Computed values

3C-SiC [F-43m], Al on C's site by r²SCAN -> distance from the Al atom to its nearest neighbour, Si (charge +1) 2.21 Å, displacement of the Al atom from the lattice site (charge +1) 0.04 Å, distance from the Al atom to its nearest neighbour, Si (charge 0) 2.19 Å, displacement of the Al atom from the lattice site (charge 0) 0.05 Å, distance from the Al atom to its nearest neighbour, Si (charge -1) 2.18 Å, displacement of the Al atom from the lattice site (charge -1) 0.01 Å